[WC] AsGaO₂S (P4mm): calculated smallest direct gap = 1.968 eV
[LDA] delafossite InCuO2 (R-3m): calculated band gap = 0.25 eV
[PET-OMAD-S (machine-learned potential)] In₃NaP₂Te₂ (P4̄m2), in the unit cell of NaIn₃P₂Se₂ (remark: without LO-TO splitting): highest zone-center phonon = 343 cm⁻¹
[HSE12] PdAl2 (Fm-3m), +4.5% shear strain between [110] and [001] (remark: without LO-TO splitting): highest zone-center phonon = 282 cm⁻¹